Task: estimate the DFT (PBEsol) result for ZnSiN2 (R3m) (on the lattice of ZnGeN2) (remark: without LO-TO splitting).
Answer: ω_max(Γ) 926 cm-1

Q: What does PET-OMat-S (machine-learned potential) give for BaPt2BiSb (P21/m) (remark: without LO-TO splitting)?
A: The ω_max(Γ) is 162 cm-1.

Task: estimate the DFT (PBEsol) result for Zr4FeIr3 (I4/mmm) (remark: without LO-TO splitting).
Answer: ω_max(Γ) 256 cm-1

Task: estimate the PET-OMat-S (machine-learned potential) result for Ru5Ni2Si2Ge2 (P3m1) (remark: without LO-TO splitting).
Answer: ω_max(Γ) 335 cm-1